Simulation summary

1. rhombohedral MgPbSSe in R-3m: AM05 calculated bandgap energy 0.6 eV
2. CuAu-ordered In0.5Ga0.5Sb: LDA bulk modulus B 50 GPa
3. tetragonal HgNiPtTi in I-4m2: SevenNet-0 (machine-learned potential) (remark: doubtful: it relaxed to a cell whose proportions differ from the given one's by over 8%) bulk modulus B 174 GPa
4. CoSb3Se3S5 in Cm: r2SCAN+rVV10 (remark: doubtful: the cells may differ in a second way, such as a distortion that only some of them made, so their differences needn't come from the stated change) cell volume per atom 23 Å³ per atom
5. trigonal SZn in P3m1: LDA hole effective mass (harmonic mean over directions) 0.375 mₑ; vs measured: SZn (phase not stated): hole mass = 0.58 m_e (300 K, zincblende and wurtzite not distinguished)
6. rhombohedral Ca2PtRh3 in R-3m: PET-OMat-S (machine-learned potential) formation energy from the elements -0.6 eV/atom
7. triclinic ordered Zn0.4Cd0.2Hg0.4Se0.4Te0.6 in P1, P1 ordering, 59% unlike pairs: PBEsol cell volume per atom 29 Å³ per atom
8. hexagonal CuH in P63mc: TPSS hole effective mass (harmonic mean over directions) 0.506 mₑ
9. trigonal Hf2S8TaZr in P3m1: rVV10 elastic stiffness constant C33 45.99 GPa, elastic stiffness constant C44 11.16 GPa, isotropic Poisson ratio (VRH) 0.238
10. monoclinic IrLi2Na2O4 in C2/m: LDA magnetization M 0.1 Bohr magnetons per atom
11. orthorhombic BaHf4O9 in Pmmn: r2SCAN mass per unit volume 7.935 g/cm^3, ⟨dNN⟩ 2.045 Å, lattice constant a 3.965 Å, b lattice parameter 15.70 Å, unit-cell parameter c 6.691 Å, ⟨dNN⟩ (Hf site, 6-fold coordination) 2.088 Å
12. tetragonal RuSi2Ti2 in P4/mbm: revTPSS density of states within about 0.2 eV of the Fermi energy 0.604 states/eV per atom